Simulation summary

Compound & Symmetry & Case & Functional & Lattice parameter a [angstrom] & Cell length c [angstrom] & Average distance from the dopant site to its 6 nearest neighbors [angstrom] & Lattice volume change on a per-atom basis [%] \\
\hline
AgGaP2Se6 & P-31c & Sn substituting for Ga, 1 in 4 & r²SCAN+D3(BJ) & 6.409 & 13.32 & 2.839 & 1.083 \\